Computed values

Within rev-vdW-DF2, Rh(acac)(cod) adsorbed on Rh(211) (acac: acetylacetonate, cod: 1,5-cyclooctadiene) is found to have a nearest-neighbour distance from adsorbate Rh to surface Rh of 2.64 Å, a shortest H–Rh bond length between adsorbate and surface of 1.96 Å and an intra-adsorbate Rh–O bond length of 2.27 Å.